First-principles data

r2SCAN predicts that YFe2B2 (I4/mmm) (remark: the magnetic order is undecided) has a net magnetic moment of 0.6 μB/atom.
r2SCAN+rVV10 gives the cesium lithium tantalum telluride Cs2LiTaTe4 (Fddd) a net magnetic moment of 0.0 μB/atom.
r2SCANh gives Ag1 B1 O4 Zn2 (I-42m) a net magnetic moment of 0.0 μB/atom.
r2SCAN gives the Ca-Ni-In compound CaNi4In6 (I-42m) a net magnetic moment of 0.0 μB/atom.
r2SCAN predicts that the cadmium aluminum oxide CdAl5O8 (F-43m) has a net magnetic moment of 0.0 μB/atom.
r2SCAN gives the Sc-Zn compound Sc2Zn3 (I4/mmm) a net magnetic moment of 0.0 μB/atom.
r2SCAN+rVV10 predicts that Ge3 Mg2 O8 (P4332) has a net magnetic moment of 0.0 μB/atom.
r2SCAN gives the strontium tantalum oxide Sr5Ta4O15 (P-3c1) a net magnetic moment of 0.0 μB/atom.
r2SCAN gives Ba3 O1 Te2 (Pnma) a net magnetic moment of 0.0 μB/atom.
optB86b-vdW gives orthorhombic SiAs2 (Pbam) a net magnetic moment of 0.0 μB/atom.
r2SCAN gives the scandium sulfide Sc5S6 (C2/m) a net magnetic moment of 0.0 μB/atom.
r2SCAN gives the Sr-Au compound Sr3Au2 (R-3) a net magnetic moment of 0.0 μB/atom.
r2SCAN+rVV10 predicts that K1 S2 Sb1 (P21/c) has a net magnetic moment of 0.0 μB/atom.
r2SCAN+rVV10 predicts that the terbium bismuth telluride Tb5BiTe5 (C2/m) (remark: 4f moments left out) has a net magnetic moment of 0.0 μB/atom.
r2SCAN+D4 gives Ir1 Sb1 Te1 (P213) a net magnetic moment of 0.0 μB/atom.
r2SCAN predicts that the strontium manganese ruthenium oxide Sr2MnRuO6 (I4/m) (remark: the magnetic order is undecided) has a net magnetic moment of 0.0 μB/atom.
r2SCAN+U predicts that the yttrium vanadium oxide Y5V2O12 (P-1) has a net magnetic moment of 0.0 μB/atom.
r2SCAN gives SrSi2 (P6/mmm) a net magnetic moment of 0.0 μB/atom.
r2SCAN gives the magnesium iron oxide Mg6FeO8 (Fm-3m) a net magnetic moment of 0.3 μB/atom.
r2SCAN gives YScMg6 (P4/mmm) a net magnetic moment of 0.0 μB/atom.
r2SCAN predicts that the Li-Mg-Al compound Li6MgAl2 (R-3m) has a net magnetic moment of 0.0 μB/atom.
r2SCAN+U predicts that the calcium lanthanum copper oxide CaLa2Cu2O6 (I4/mmm) has a net magnetic moment of 0.0 μB/atom.
r2SCAN+rVV10 predicts that Ge3 Li1 Sb1 Se5 (R3m) has a net magnetic moment of 0.0 μB/atom.
HSE06 predicts that ordered LiTa0.25Nb0.75O3 (R3) has a net magnetic moment of 0.0 μB/atom.
r2SCAN gives the Fe-Co-Ni compound FeCoNi3 (Cmcm) a net magnetic moment of 1.4 μB/atom.
r2SCAN gives the Hf-Cu-Ga compound Hf3Cu4Ga4 (Immm) a net magnetic moment of 0.0 μB/atom.
r2SCAN predicts that the uranium technetium carbide UTcC2 (Pnma) has a net magnetic moment of 0.3 μB/atom.
r2SCAN+U gives the tin vanadium oxide SnVO4 (P-421m) a net magnetic moment of 0.0 μB/atom.
r2SCAN+U predicts that the strontium iron oxide Sr10Fe10O29 (Pmmm) (remark: the magnetic order is undecided) has a net magnetic moment of 0.1 μB/atom.
r2SCAN gives Li3 O6 Sb1 Zn2 (C2/m) a net magnetic moment of 0.0 μB/atom.
r2SCAN+U gives As1 Ni1 O4 Rb1 (R-3) a net magnetic moment of 0.0 μB/atom.
r2SCAN+U gives BeGeN2 (I-42d) a net magnetic moment of 0.0 μB/atom.